compound; space group; system; functional; strain normal to the (0001) plane [%]
Cr₃Co₃Ir₂; P-6m2, hexagonal; (0001)-plane biaxial strain: +1.6%; DFT (LDA); -1.019
6H-ZnS; P6₃mc, hexagonal; (0001)-plane biaxial strain: -0.8%; DFT (PBEsol); 0.516
Ge3Sn3N8; P-6; +2.4% biaxial strain in the (0001) plane; DFT (PBE); -0.804
ScGe2SbTe5; P3m1; -1.5% biaxial strain in the (0001) plane; rev-vdW-DF2; 1.184
hexagonal LaCl₃; -; (0001)-plane biaxial strain: -0.8%; DFT (PBE); 0.706
Zn₂NCl; P3m1, trigonal; (0001)-plane biaxial strain: +3%; PBE+D3(BJ); -1.542
AgAuCuSn; P3m1, trigonal; (0001)-plane biaxial strain: -1%; DFT (r2SCAN); 0.860
YbMg₂Bi₂; P-3m1, trigonal; (0001)-plane biaxial strain: -2.4%; DFT (PBE); 1.613